Calculations on gaseous Ru(NMe2)3 (name: tris(dimethylamido)ruthenium) with ωB97M-V//ωB97X-D3(BJ) (remark: not checked against measurements; spin-contaminated) yield a vertical ionization energy of 7.12 eV. Calculations on gaseous Zn(CH2Ph)Cl (name: (benzyl)chlorozinc) with ωB97M-V//ωB97X-D3(BJ) yield a vertical ionization energy of 8.48 eV.